With DFT-HSE06, we obtain for Nb on Hf's site next to a vacancy of Hf in monoclinic HfO2 in P21/c (remark: the host may rearrange around Nb_Hf–v_Hf(+1); Nb_Hf–v_Hf can rearrange into a lower defect; v_Hf(+1) can rearrange into a lower defect; the host may rearrange around v_Hf(+1); a lower state of v_Hf(+1) may be missing) a binding energy for Fermi level at the host's own trapped hole's level (positive = bound) of -0.29 eV.